Computed values

Task: estimate the r2SCAN+rVV10 result for a surface Mo atom (bonded to 10 Mo, and to S of the adsorbate; level with the adsorbate-free surface's top heavy atom; one of 2 alike) beside reacted MeSH (split into CH3S (on Mo) and H (on Mo)) on clean Mo(110) surface (coverage = 0.89/nm2) (remark: other products may be lower).
Answer: shortest Mo–Mo bond length 2.69 Å, largest bond length d(Mo–Mo) 3.22 Å and substrate–adsorbate bond distance d(Mo–S) 2.41 Å